DFT results

| Formula | System | Theory | Remark | Incorporation energy per Be dopant from wurtzite BeO, with monoclinic ZrO2 as by-product [eV per Be] | E_vac offset change vs. undoped film (dopant-side face − far face) [eV] |
|---|---|---|---|---|---|
| free-standing (001) slab of monoclinic (P21/c) ZrO2 with 6 cation layers | bare 2×1 supercell of 54 Å² with 1 Be substituting for Zr and 1 O vacancy, dopants in cation layer 2 from the surface | LDA on r2SCAN+rVV10 geometries | not checked against measurements | 1.888 | -0.05 |